DFT results

Calculations on gaseous TiMe4 with PBE0-D3(BJ) yield a distance from the central Ti to the ligand C atom of 2.063 Å, an intrinsic atomic orbital charge on the central Ti of 1.45 e and a QTAIM charge on the central Ti of 1.96 e.

Calculations on gaseous TiMe3⁻ (triplet, anion of: trimethyltitanium) with ωB97X-D3(BJ) (remark: a ground state's spin is unsure) yield a distance from central Ti to ligand C of 2.222 Å, a smallest C–Ti–C valence angle of 109 degrees and a max. bond angle C-Ti-C of 127 degrees.

Calculations on gaseous TiEt with PBE0-D3(BJ) (remark: a ground state's spin is unsure) yield a distance from the central Ti to the ligand C atom of 2.111 Å, an intrinsic atomic orbital charge on the central Ti of 0.44 e and a QTAIM charge on the central Ti of 0.57 e.

Calculations on gaseous TiMe2⁺ (doublet, cation of: dimethyltitanium) with ωB97X-D3(BJ) yield a distance from central Ti to ligand C of 2.014 Å and an angle C-Ti-C of 116 degrees.

Calculations on gaseous TiMeCl2⁺ (singlet, cation of: dichloro(methyl)titanium) with ωB97X-D3(BJ) yield a titanium–carbon distance of 1.969 Å, a distance from central Ti to ligand Cl of 2.109 Å, a ∠C–Ti–Cl of 105 degrees and an angle Cl-Ti-Cl of 113 degrees.